crystal, symmetry, system, functional, result
La3YO6, "R-3, No. 148", substitutional magnesium on the yttrium site, "the study of a defect (r2SCAN, against HSE06's band edges, with one trapped carrier's self-interaction removed)", "formation energy of the defect with the Fermi level at mid-gap, under growth conditions that favour it 0.32 eV"
(110) MnCo7 surface, "Im-3m, No. 229", slab: large, r²SCAN, adsorption energy E_ads of O at the r2SCAN level -0.535 eV
SrGaP, "P4/nmm, No. 129", -, r²SCAN, enthalpy of formation -0.81 eV per atom
La8Ti7Sb8SiO48, P312, (11-20) surface, r²SCAN, surface energy γ 2.02 J/m^2
(110) BiO2 surface, "C2/c, No. 15", -, r2SCAN+rVV10, electron affinity χ from a semilocal functional 4.12 eV; semilocal ionization energy 5.75 eV
cubic SrRuO3, Pm-3m, neutral O vacancy, r2SCAN with the RPA's correction, RPA-corrected oxygen vacancy formation energy 3.00 eV
(001) Sr2AlO3Br surface, "P21/c, No. 14", -, r²SCAN, ionization potential 6.65 eV
MoRhP, Pnma, -, r2SCAN+rVV10, crystal density 9.46 g/cc; energy relative to competing phases 6 meV/atom; E_coh 5.78 eV per atom; Fermi-level density of states 0.33 per eV per atom
BaAl2Te2Se2, "Cccm, No. 66", -, HSE06, calculated smallest direct gap 3.39 eV
Zr15GeO32, "P1, No. 1", -, PBEsol, enthalpy of formation -3.37 eV per atom
(10-11) Zr2Ni3Si surface, "P63/mmc, No. 194", ISPIN = 1, PBEsol, surface energy γ 2.28 J/m^2
MnCoGe, "Pnma, No. 62", -, r²SCAN, average volume per atom 13.0 Å³/atom